{"compound": "Ga2O3", "space_group": "R3m", "system": "with the lattice vectors of Al2O3", "method": "HSE06", "calculated direct gap E_g,dir [eV]": 5.047, "measured": "unstrained Ga2O3 (β, C2/m): smallest direct gap 4.9 eV (ARPES)"}